Formula & Case & Theory & Remark & C_Q (e²qQ/h) of ¹⁷O [MHz] \\
\hline
amorphous InGaZnO4 (cooled at 3 K/ps) & O atom (bonded to 1 In, 2 Ga and 1 Zn; 3.35 Å from the defect) at interstitial H (charge +1; as a hydroxyl; nearest metals Ga at 2.3 Å, In at 2.5 Å, In at 2.8 Å, In at 3.1 Å and Zn at 3.2 Å) & LAK on r2SCAN geometries & such values missed their lab check; a learned potential made the glass; the sign means little, as η is near 1 & -1.78 \\